Computed values

Formula & System & Functional & Remark & Result \\
\hline
inward diffusion of P at the TiN(100) surface & 1.4 P atoms/nm², from the most stable surface site to the most stable site 2.15–4.3 Å below the surface & RPBE + harmonic transition-state theory on rescaled rev-vdW-DF2 geometries and vibrations & not checked against measurements; the saddle leads to a state with a displaced host atom & rate constant at 200 °C expressed as log₁₀(k/s⁻¹) -81.7; rate constant at 300 °C expressed as log₁₀(k/s⁻¹) -65.4; rate constant at 400 °C expressed as log₁₀(k/s⁻¹) -53.9 \\
inward diffusive transport of H at the mixed Si–Ti termination of Ti5Si3(0001) & from the most stable adsorbed state of H to its most stable absorbed state at depth ≤ 2.15 Å, at 2.1 atoms/nm², tunneling ignored & r²SCAN+rVV10 + harmonic transition-state theory on rescaled rev-vdW-DF2 geometries and vibrations & not checked against measurements; the slab may have a lower magnetic state & rate constant at 200 °C expressed as log₁₀(k/s⁻¹) 4.3; rate constant at 300 °C expressed as log₁₀(k/s⁻¹) 5.9; rate constant at 400 °C expressed as log₁₀(k/s⁻¹) 7.0 \\
C out-diffusion at the Mo(100) surface & 1.3 C atoms/nm², from the lowest-energy site at a depth of 2.15–4.3 Å to the lowest-energy site within 2.15 Å below the surface & RPBE + harmonic transition-state theory on rescaled rev-vdW-DF2 geometries and vibrations & the same calculation in rev-vdW-DF2 missed its lab check & rate constant at 200 °C expressed as log₁₀(k/s⁻¹) -1.8; rate constant at 300 °C expressed as log₁₀(k/s⁻¹) 0.8; rate constant at 400 °C expressed as log₁₀(k/s⁻¹) 2.6 \\
a-SnO2 & reaction Sn-O + NH3 → Sn-NH2 + H-O of one molecule with one Sn-O bond, a single 2.04 Å bond, picked for its low product energy, between the attacked Sn (bound to 6 O) and the leaving O (bound to 2 Sn, bond angle 141°) & transition-state theory on r²SCAN+rVV10 & not checked against measurements; a learned potential made the glass; other bonds change too; the search is unsure in glasses with a metal; rough, as the saddle's unstable mode wasn't resolved; no tunnelling or back reaction & log₁₀ of the elementary-step rate constant in s⁻¹ once the molecule has reached the bond, at 400 °C 12.1; lg r at 400 °C (reaction frequency r per bond in s⁻¹, gas uptake equilibrated at 1 bar) 1.0; log₁₀ of the elementary-step rate constant in s⁻¹ once the molecule has reached the bond, at 900 °C 12.5; lg r at 900 °C (reaction frequency r per bond in s⁻¹, gas uptake equilibrated at 1 bar) 2.4 \\
B in-diffusion at the Si/Ti-terminated C54-TiSi2(131) surface & lattice labelled with a < b < c, θ = 1.4 B atoms nm⁻², penetration from the preferred surface site to the preferred site no more than 2.15 Å deep & BEEF-vdW + harmonic transition-state theory on rescaled rev-vdW-DF2 geometries and vibrations & not checked against measurements; a lower minimum on the outer side makes the barrier from there higher; the saddle leads to a state with a displaced host atom & rate constant at 200 °C expressed as log₁₀(k/s⁻¹) 8.3; rate constant at 300 °C expressed as log₁₀(k/s⁻¹) 9.1; rate constant at 400 °C expressed as log₁₀(k/s⁻¹) 9.7 \\
inward diffusion of B at the Nb(110) surface & 1.6 B atoms/nm², from its most stable site up to 2.15 Å deep to that 2.15 to 4.3 Å deep & RPBE + harmonic transition-state theory on rescaled rev-vdW-DF2 geometries and vibrations & not checked against measurements & rate constant at 200 °C expressed as log₁₀(k/s⁻¹) -1.2; rate constant at 300 °C expressed as log₁₀(k/s⁻¹) 1.3; rate constant at 400 °C expressed as log₁₀(k/s⁻¹) 3.0 \\
H penetration into Cu(100) & most weakly bound H of a 10.2 atoms/nm² adlayer (6 per cell), others left on the surface, from its most stable surface site to the most stable site up to 2.15 Å deep, no tunneling & rev-vdW-DF2 + harmonic transition-state theory & not checked against measurements; metastable, as a structure with another adatom moved lies lower; a lower minimum on the outer side makes the barrier from there higher; rough, as the saddle is mainly a motion of other atoms; the saddle leads to a state with another adatom moved & rate constant at 200 °C expressed as log₁₀(k/s⁻¹) 9.2; rate constant at 300 °C expressed as log₁₀(k/s⁻¹) 9.9; rate constant at 400 °C expressed as log₁₀(k/s⁻¹) 10.4 \\
H penetration into Pd(111) & at 10.1 H nm⁻² (6 in the cell), for the most weakly bound atom with the others left on the surface: lowest-energy site within 2.15 Å → lowest-energy site 2.15 to 4.3 Å deep, tunneling ignored & RPBE + harmonic transition-state theory on rescaled rev-vdW-DF2 geometries and vibrations & not checked against measurements & rate constant at 200 °C expressed as log₁₀(k/s⁻¹) 10.0; rate constant at 300 °C expressed as log₁₀(k/s⁻¹) 10.5; rate constant at 400 °C expressed as log₁₀(k/s⁻¹) 10.8 \\
diffusion of subsurface F toward the Ni/Si-terminated NiSi(111) surface & cell axes ordered b < a < c, 5.2 atoms/nm² of F (4 per cell), weakest-bound adatom, from the most stable site no deeper than 2.15 Å out to the most stable surface site, remaining adatoms on the surface & r²SCAN+rVV10 + harmonic transition-state theory on rescaled rev-vdW-DF2 geometries and vibrations & not checked against measurements; metastable, as a structure with another adatom moved lies lower; a whole plane shifted sideways, so it may depend on the slab's size; the saddle leads to a state with another adatom moved & rate constant at 200 °C expressed as log₁₀(k/s⁻¹) 9.1; rate constant at 300 °C expressed as log₁₀(k/s⁻¹) 9.7; rate constant at 400 °C expressed as log₁₀(k/s⁻¹) 10.2 \\
outward migration of fluorine at the aluminum-terminated θ-CuAl2(001) surface & 1.4 F atoms/nm², from the lowest-energy site at a depth of 2.15–5 Å to the lowest-energy site within 2.15 Å below the surface & rev-vdW-DF2 + harmonic transition-state theory & not checked against measurements & rate constant at 200 °C expressed as log₁₀(k/s⁻¹) 5.8; rate constant at 300 °C expressed as log₁₀(k/s⁻¹) 7.0; rate constant at 400 °C expressed as log₁₀(k/s⁻¹) 7.8 \\